DFT (r2SCAN) gives SnSr<sub>5</sub>Ge<sub>2</sub> (space group I4/mcm) a mean atoms-in-molecules (AIM) charge on Sr of 1.28 e, a mean atoms-in-molecules (AIM) charge on Sn of -2.58 e and a mean atoms-in-molecules (AIM) charge on Ge of -1.92 e. r2SCAN+U predicts that UPO<sub>4</sub>Cl (space group Cmcm) has a U local moment of 1.68 Bohr magnetons. DFT (r2SCAN) gives Ga<sub>4</sub>PdNiMg<sub>2</sub> (space group Amm2) an elastic constant C<sub>11</sub> of 117 GPa, an elastic constant C<sub>12</sub> of 92.5 GPa, an elastic constant C<sub>13</sub> of 66.8 GPa, an elastic constant C<sub>22</sub> of 138 GPa, an elastic constant C<sub>23</sub> of 60.9 GPa and an elastic constant C<sub>33</sub> of 154 GPa. r2SCAN+U gives Cs2UOCl5 (space group I4mm) a magnetic moment of 0.11 μ_B/atom.